At the r2SCAN on r2SCAN+rVV10 geometries level, an N atom (in C9H17N2Zr; bonded to 2 C and Zr; accepting an H bond from N; one of 2 alike) of the adsorbed product of the step N-H* + ZrCp(NMe2)3 → N-Zr(C5H5)(NMe2)2* + HNMe2 on AlN(10-10) with 1 ML of NH2 on Al and 1 ML of H on N (1 ML = one per top-layer atom of that element) (adsorbed at a surface density of 1.08 × 10¹⁴ per cm²) (remark: the product may have lower forms) shows a ground-state partial charge on N from Bader analysis of -1.29 e, a q_Bader(N) with the core hole (hole charge included) of -1.21 e, an adsorbate Bader electron gain in the core-hole state (overstates charge transfer) of 0.17 and a max–min spread in initial-state N 1s chemical shifts among like atoms of 0.20 eV.